Calculated properties

Within r2SCAN, Yb3YS6 (space group P21/m) is found to have a magnetic moment per atom of 0.0 μ_B/atom.
Ni2CoFe3(PO4)6 (space group R3) was studied in r²SCAN+U, where its local magnetic moment on Co equals 2.99 μ_B.